Calculated properties

Calculations on Ge2Al2Te5 (space group P-3m1) (on the lattice of Ge2Ga2Te5) with DFT-LDA (remark: doubtful) yield a D(E) averaged from about 0.2 eV below to about 0.2 eV above EF of 0.136 states/eV per atom.
Calculations on Hf3ZrN4 (space group Imm2) (-1% uniaxial strain along [010]) with r2SCAN meta-GGA yield a D(E) averaged from about 0.2 eV below to about 0.2 eV above EF of 0.222 states/eV per atom, a strain-induced change in total energy of 2.025 meV per atom and an applied uniaxial stress (σ > 0 for tension) of -5.492 GPa.
With DFT (PBE), we obtain for In2PSb (space group R3m) (+1% biaxial strain in the (0001) plane) a D(E) averaged from about 0.2 eV below to about 0.2 eV above EF of 0.060 states/eV per atom, a strain-induced change in total energy of 1.766 meV per atom and an average in-plane normal stress (+ tensile, − compressive) of 0.900 GPa.
With LDA (VWN), we obtain for Au a D(E) averaged from about 0.2 eV below to about 0.2 eV above EF of 0.285 states/eV per atom and a mean carrier speed at the Fermi energy of 13.32 10⁵ m/s.
With DFT-LDA, we obtain for Sb (space group Pm-3m, cubic) (at 1.5 GPa) a D(E) averaged from about 0.2 eV below to about 0.2 eV above EF of 0.478 states/eV per atom and a mean carrier speed at the Fermi energy of 15.92 10⁵ m/s.
With r2SCAN+rVV10, we obtain for CuSnO2 (space group P4mm, tetragonal) (remark: doubtful: it relaxed to a cell whose proportions differ from the given one's by over 8%) a D(E) averaged from about 0.2 eV below to about 0.2 eV above EF of 0.273 states/eV per atom and a mean carrier speed at the Fermi energy of 4.621 10⁵ m/s.
With DFT (PBEsol), we obtain for Nb2WCrN4 (space group Amm2, orthorhombic) (-1% biaxial strain in the (001) plane) a D(E) averaged from about 0.2 eV below to about 0.2 eV above EF of 0.381 states/eV per atom, a spin polarization P close to the Fermi level of 45.33 %, a maximum local spin moment of 1.304 μ_B, a strain-induced change in total energy of 4.997 meV per atom and an average in-plane normal stress (+ tensile, − compressive) of -7.782 GPa.
Calculations on SrCaCd4Bi4 (space group P2/m) with PW91 (remark: doubtful) yield a D(E) averaged from about 0.2 eV below to about 0.2 eV above EF of 0.046 states/eV per atom.
Calculations on Al3BSb4 (space group R3m, rhombohedral) with DFT (PBEsol) yield a D(E) averaged from about 0.2 eV below to about 0.2 eV above EF of 0.025 states/eV per atom.
With DFT (PBE), we obtain for AgGaOTe (space group R3m) a D(E) averaged from about 0.2 eV below to about 0.2 eV above EF of 0.303 states/eV per atom.
With revPBE, we obtain for NiPd (space group P-6m2, hexagonal) a D(E) averaged from about 0.2 eV below to about 0.2 eV above EF of 1.929 states/eV per atom, a spin polarization P close to the Fermi level of -83.13 % and a maximum local spin moment of 0.850 μ_B.
With DFT-LDA, we obtain for HgSiF6 (space group P4/mmm, tetragonal) a D(E) averaged from about 0.2 eV below to about 0.2 eV above EF of 0.084 states/eV per atom.
With optB88-vdW, we obtain for NbMo3 (space group Cmmm, orthorhombic) (+2% uniaxial strain along [010]) a D(E) averaged from about 0.2 eV below to about 0.2 eV above EF of 0.535 states/eV per atom, a mean carrier speed at the Fermi energy of 7.051 10⁵ m/s, a strain-induced change in total energy of 4.767 meV per atom and an applied uniaxial stress (σ > 0 for tension) of 4.700 GPa.
Calculations on WMoAs2I2 (space group P-6m2, hexagonal) with DFT-LDA yield a D(E) averaged from about 0.2 eV below to about 0.2 eV above EF of 0.763 states/eV per atom.
With DFT (PBE), we obtain for Mg2Ag3In3 (space group P-6m2, hexagonal) (+1.2% biaxial strain in the (0001) plane) a D(E) averaged from about 0.2 eV below to about 0.2 eV above EF of 0.299 states/eV per atom, a strain-induced change in total energy of 1.144 meV per atom and an average in-plane normal stress (+ tensile, − compressive) of 0.932 GPa.
Calculations on HfZr2Nb2N5 (space group R3m, rhombohedral) (+1.6% biaxial strain in the (0001) plane, other dimensions held) with optB86b-vdW yield a D(E) averaged from about 0.2 eV below to about 0.2 eV above EF of 0.369 states/eV per atom.
With DFT-LDA, we obtain for Ag3Zn3AlSn (space group Pm, monoclinic) (remark: doubtful) a D(E) averaged from about 0.2 eV below to about 0.2 eV above EF of 0.282 states/eV per atom.
Calculations on Pb5SiC2 (space group P3m1, trigonal) (+1.5% biaxial strain in the (0001) plane) with DFT (PBEsol) yield a D(E) averaged from about 0.2 eV below to about 0.2 eV above EF of 0.458 states/eV per atom, a strain-induced change in total energy of 4.501 meV per atom and an average in-plane normal stress (+ tensile, − compressive) of 2.212 GPa.
With DFT (PBEsol), we obtain for VPbS2 (space group P63/mmc, hexagonal) a D(E) averaged from about 0.2 eV below to about 0.2 eV above EF of 0.350 states/eV per atom.
Calculations on Be5Sc (space group P6/mmm) (-1.5% biaxial strain in the (0001) plane, other dimensions held) with RPBE yield a D(E) averaged from about 0.2 eV below to about 0.2 eV above EF of 0.276 states/eV per atom.
With rev-vdW-DF2, we obtain for LiAuTaI6 (space group R3, rhombohedral) a D(E) averaged from about 0.2 eV below to about 0.2 eV above EF of 0.645 states/eV per atom.
With DFT-LDA, we obtain for Sc2PtPd (space group Fm-3m, cubic) a D(E) averaged from about 0.2 eV below to about 0.2 eV above EF of 0.678 states/eV per atom and a mean carrier speed at the Fermi energy of 5.643 10⁵ m/s.
With TPSS, we obtain for CdO (space group Fm-3m, cubic) a D(E) averaged from about 0.2 eV below to about 0.2 eV above EF of 0.201 states/eV per atom and a mean carrier speed at the Fermi energy of 2.285 10⁵ m/s.
With r2SCAN+rVV10, we obtain for alpha-AuO2F6 (at 8 GPa) (remark: doubtful: the average over energy may be far from the value at the Fermi level itself, and can even change the other way) a D(E) averaged from about 0.2 eV below to about 0.2 eV above EF of 0.643 states/eV per atom.